Calculated properties

| Formula | Space group | Case | Functional | Result | experimental value |
|---|---|---|---|---|---|
| RuAcGe | No. 129 | - | r²SCAN | calculated density 9.24 g cm⁻³; atomization energy per atom 5.22 eV/atom; D(E_F) 0.701 per eV per atom | - |
| Mg2Ni2Si | Immm | (001) surface | r²SCAN | r2SCAN H2(g) dissociative chemisorption barrier 0.71 eV; E_TS(H2 dissociation, r²SCAN) 0.71 eV; r²SCAN co-adsorption energy of adjacent H2 fragments -0.33 eV | - |
| ordered K0.5Li0.5AuO2 | No. 47 | - | HSE06+D3 | volume 14.5 Å³/atom | - |
| Mg2ZnO3 | Immm | (130) surface | r²SCAN | specific surface energy 1.00 J/m^2 | - |
| TiYO2N | No. 9 | - | r²SCAN | formation energy -2.97 eV/atom | - |
| Pt2ThPr2 | No. 148 | - | r²SCAN | volume 26.9 Å³/atom | - |
| Al2TeS2 | No. 9 | - | HSE | calculated band gap 2.19 eV | - |
| BePt2(111) surface | No. 225 | - | GGA-PBE | specific surface energy 1.93 J/m^2 | - |
| Pd2BaGe(001) surface | No. 59 | - | r²SCAN | specific surface energy 0.52 J/m^2 | - |
| tetragonal scheelite VBiO4 | - | - | HSE | calculated direct gap E_g^dir 3.33 eV | - |
| MgTe containing 10^17.62 Li atoms/cm³, grown at 1000 °C and anion richness 0.95 (0 = anion-poor, 1 = anion-rich) | - | - | Our DFT code (r2SCAN) | log10 p (cm^-3) 17.04; log10 of the solubility limit in cm⁻³ 21.20; supersaturation in energy terms -1.05 eV | - |
| Ba2LiP | No. 194 | - | r²SCAN | volume 37.0 Å³/atom | - |
| MoTe2, doped with 10^20.7 cm⁻³ Nb, grown at 800 °C with anion share 0.7 and 10^0 bar of hydrogen, annealed at 425 °C | - | - | VASP (PBEsol) | log10 p (cm^-3) 20.70; acceptor binding energy 0.0592 eV; log10 of the solubility limit in cm⁻³ 21.40; supersaturation in energy terms -0.264 eV | - |
| In8Ac3La3Ba2 | No. 221 | - | r2SCAN+rVV10 | net magnetization 0.00 Bohr magnetons per atom | - |
| Li2MgIr | F-43m | (111) surface | r²SCAN | specific surface energy 1.02 J/m^2 | - |
| γ-Ga(001) surface | - | - | r²SCAN | specific surface energy 0.52 J/m^2 | Ga (Cmce): mean surface energy 0.77 J/m² (293 K) |
| InAuO2(10-10) surface | No. 194 | against: TiO2 | r²SCAN | ionization potential (semilocal DFT) 5.43 eV; electron affinity E_ea calculated with a semilocal XC functional 5.14 eV | - |
| HgCuCl3 | No. 11 | - | r2SCAN+rVV10 | net magnetization 0.00 Bohr magnetons per atom | - |
| NiAcGe2(110) surface | No. 59 | non-spin-polarized | r²SCAN | specific surface energy 1.08 J/m^2 | - |
| Lu2CBr2 | No. 166 | - | r2SCAN+rVV10 | net magnetization 0.00 Bohr magnetons per atom | - |
| SiC: 4H-SiC with 3 N added and 1 C removed, structure 8aca80 | - | - | Our DFT code (PBEsol) | energy relative to the starting structure -1.11 eV | - |
| UPbBa2O6 | No. 14 | - | r²SCAN | calculated density 7.67 g cm⁻³; ΔE vs. competing phases 30 meV/atom; atomization energy per atom 5.86 eV/atom | - |
| TlCl3(103) surface | No. 58 | - | r2SCAN+rVV10 | specific surface energy 0.23 J/m^2 | - |
| CsAuGa2Al4 | P4/mmm | - | r2SCAN+rVV10 | calculated density 5.64 g cm⁻³; atomization energy per atom 3.37 eV/atom; D(E_F) 0.271 per eV per atom | - |
| BeTbCl5 | No. 15 | - | r2SCAN+rVV10 | formation energy -2.22 eV/atom | - |
| HfO2: polar orthorhombic HfO2 with 2 O, 1 Zr and 2 H added, and 1 Hf removed, in charge state +2, structure fbf60f | - | - | Our DFT code (PBEsol) | energy relative to the starting structure -0.93 eV | - |
| CoKO2 | No. 122 | - | r2SCAN+U | calculated band gap 1.54 eV | - |
| Pd3Au (L12, Au richness 1) | - | - | Our DFT code (PBE, five facets) | average WF 5.22 eV; work-function variation 10 meV; mean surface stress 0.417 N/m | - |
| CuSrNa2H5 | No. 140 | - | r²SCAN | calculated direct gap E_g^dir 2.90 eV | - |
| PdCa4O6 | No. 167 | - | r²SCAN | formation energy -2.54 eV/atom | - |
| Pd2NpGe2(101) surface | No. 139 | - | RPBE | hydrogen adsorption energy calculated with the RPBE functional 0.48 eV; *CO adsorption energy ΔE from RPBE -0.82 eV; RPBE adsorption energy of H relative to that of CO 1.29 eV | - |
| niobium Σ3(111) CSL boundary decorated with two atoms of boron | - | - | GGA-PBE | solute segregation energy -1.43 eV per solute; grain-boundary embrittlement energy E_emb -0.645 eV per solute; segregation energy E_seg of the most weakly bound solute atom -1.44 eV; grain boundary expansion 0.466 Å | - |